Q: What does PET-OMat-S (machine-learned potential) give for RbMgSbBr6 (P312, #149)?
A: The volume is 39 Å³ per atom.

Task: estimate the r2SCAN result for LaCrF6 (Fm-3m, #225).
Answer: volume 19 Å³ per atom

Task: estimate the HISS result for Pt7Ag4 (001) (C2/m, #12) (13.4 Å thick layer).
Answer: calculated E_gap 0.0 eV

Task: estimate the TM result for BaCoSeSO8 (Cm, #8).
Answer: magnetic moment 0.2 Bohr magnetons per atom

Q: What does PBE0 give for P substituting for S in Cd2OS (I-42d) (25% P)?
A: The total magnetic moment per cell is 1 μ_B and the highest spin moment of any atom is 0.299 μ_B.

Task: estimate the PET-OMat-S (machine-learned potential) result for VW8Mo4 (R-3m, #166).
Answer: lowest Γ-point phonon frequency excluding acoustic modes (imaginary reported as negative) 78.13 cm⁻¹

Q: What does LDA+SOC give for a two-dimensional crystal of 2H-CdI2 (P-3m1, #164) (1-layer slab)?
A: The ionisation energy is 6.1 eV.

Task: estimate the HSE06 result for the (11-20) surface of NaO (P63/mmc) (7.4 Å film).
Answer: specific surface energy 0.7 J m⁻²

Q: What does HSE06 give for Mg2NbPd3 (110) (P4/mmm, #123) (6.2 Å thick layer)?
A: The density of states N(E) averaged over approximately E_F ± 0.2 eV is 0.412 states/eV per atom.

Q: What does rev-vdW-DF2 give for zirconium-site niobium (site 1 of 3) in HfZr3S7Se (P3m1, #156) (substituted fraction x = 1/9) (remark: doubtful: the moment doesn't fit the electron count, so bands are partly filled on this k-mesh)?
A: The total magnetic moment per cell is 0.635 μ_B and the highest spin moment of any atom is 0.261 μ_B.

Task: estimate the SevenNet-l3i5 (machine-learned potential) result for TiNi12Sb3 (P4/mmm).
Answer: C44 70.28 GPa and isotropic Poisson ratio (VRH) 0.348

Task: estimate the r2SCAN+rVV10 result for the neutral oxygen vacancy (next to 2 Fe) in BaLa4FeCu4O13 (P4/m, #83) (46-atom simulation cell, with respect to the elemental phases) (remark: doubtful: it includes the strain energy of another functional's geometry).
Answer: energy of formation 3.5 eV

Task: estimate the PBEsol result for ruthenium-site gold in Ru2FeAl (R-3m, #166) (substituted fraction x = 1/16).
Answer: cell parameter a 4.187 Å, length of lattice vector c 10.26 Å, average distance from the dopant site to its 8 nearest neighbors 2.619 Å and relative change in volume per atom 1.062 %

Q: What does PET-OMat-S (machine-learned potential) give for CdHg2STe2 (Cmc2_1, #36)?
A: The heat of formation is -0.3 eV atom⁻¹.

Task: estimate the HSE06 result for perovskite LaTiO3 (100) (Pnma, #62) (8.4 Å thick layer).
Answer: density of states N(E) averaged over approximately E_F ± 0.2 eV 0.405 states/eV per atom

Q: What does MACE-MPA-0 (machine-learned potential) give for a neutral As-on-P antisite in Al2PAs (P-4m2) (32-atom cell, from the pure elements)?
A: The energy of formation is 0.3 eV.

Q: What does SevenNet-0 (machine-learned potential) give for boron-site carbon in Cr2NiB2 (P4/mbm, #127) (substituted fraction x = 1/16)?
A: The energy of substitution is 1.3 eV.

Q: What does r2SCAN+D3(BJ) give for the neutral selenium vacancy (site 1 of 3) in Ga8Se3S5 (P1, #1) (periodic cell with 32 atoms)?
A: The mean outward displacement of first-shell atoms from the defect site is -0.201 Å and the largest host-atom relaxation distance is 0.228 Å.

Q: What does GW (G₀W₀@r2SCAN) give for PdSnS (001) (P2_13, #198) (12.2 Å thick layer)?
A: The calculated E_g (direct) is 0.897 eV.

Task: estimate the LC-ωPBE result for Nb3VO10 (P1, #1).
Answer: calculated E_gap 8.6 eV

Q: What does LDA give for Cd substituting for Al (next to 3 Ag and 9 Al) in AgAl (R-3m) (1 in 16)?
A: The density of states N(E) averaged over approximately E_F ± 0.4 eV is 0.296 states/eV per atom.

Q: What does WC give for Ga substituting for Cd in Pt5CdP (P4/mmm) (1 in 4)?
A: The density of states N(E) averaged over approximately E_F ± 0.4 eV is 0.394 states/eV per atom.

Q: What does HISS give for magnesium-site silver in Ca2MgPt4Al3 (P-4m2, #115) (substituted fraction x = 1/4)?
A: The density of states N(E) averaged over approximately E_F ± 0.4 eV is 0.292 states/eV per atom.

Task: estimate the r2SCAN result for BaBF5 (100) (Pmn2_1, #31) (9.9 Å thick layer).
Answer: ionisation energy 8.3 eV

Q: What does LDA give for PtGaAl4 (110) (I4_1/amd, #141) (8.4 Å thick layer)?
A: The WF is 4.5 eV.

Task: estimate the MACE-MPA-0 (machine-learned potential) result for SrCa3O12 (C2).
Answer: G_VRH 26.84 GPa, Hill-averaged Young's modulus 71.61 GPa, highest Γ-point phonon frequency of the simulation cell 865.9 cm⁻¹, enthalpy of mixing ΔH_mix from the Aea2 end members SrO3 and CaO3 0.789 meV atom⁻¹, isotropic Poisson ratio (VRH) 0.334 and longitudinal sound speed in the polycrystalline material 5.829 km/s

Q: What does r2SCAN give for Y2Ni2AlGa3 (Cm, #8)?
A: The speed of sound (shear waves, polycrystal) is 3.007 km/s and the Debye temperature Θ_D from the average sound velocity is 384.7 K.

Q: What does r2SCAN+SOC give for the neutral carbon vacancy (next to 1 Hf and 5 Nb) in HfNb5C4 (P-1, #2) (30-atom simulation cell, with respect to the elemental phases) (remark: doubtful: it includes the strain energy of another functional's geometry)?
A: The energy of formation is 2.8 eV.

Q: What does PBEsol give for zirconium-site lutetium in pyrochlore La2Zr2O7 (substituted fraction x = 1/8) (remark: doubtful: the moment doesn't fit the electron count, so bands are partly filled on this k-mesh)?
A: The total magnetic moment per cell is 0.824 μ_B and the highest spin moment of any atom is 0.078 μ_B.

Task: estimate the PBEsol result for bismuth-site lead (site 3 of 3) in BiTeO4 (P1, #1) (substituted fraction x = 1/8) (remark: doubtful).
Answer: energy of substitution 1.4 eV

Task: estimate the r2SCAN+SOC result for the neutral bismuth vacancy in Cu3BiS4 (I-42m, #121) (32-atom simulation cell, with respect to the elemental phases) (remark: doubtful: it includes the strain energy of another functional's geometry).
Answer: energy of formation 2.3 eV

Q: What does r2SCAN+rVV10+SOC give for Rb5AgAs2 (11-20) (R-3m, #166) (8.9 Å thick layer)?
A: The specific surface energy is 0.4 J m⁻².